ruthenium deposition on the (10-15) face of Ru by thermal ALD cycles of Ru(acac)2(CO)2/O3/H2, doses: 10 Pa for 2 s then 100 Pa for 10 s then 100 Pa for 10 s, with 5 s purges, acac: acetylacetonate
functional: a mean-field microkinetic model on r²SCAN+rVV10//rev-vdW-DF2 (worse than guessing on published processes)
remark: this model missed its lab check; every site acts as a step edge in the model; the precursor already loosens a ligand as it lands; the model has no sink for the precursor's carbon, so any that stays limits growth; self-limited growth; not yet steady
net per-cycle Ru growth at 100 °C: 0.23 atoms/nm²